Calculated properties

[revTPSS] SrBaCl4 (space group P4/mmm) (remark: doubtful: it includes the strain energy of another functional's geometry): enthalpy of mixing ΔH_mix from the Fm-3m end members SrCl2 and BaCl2 = 7.152 meV atom⁻¹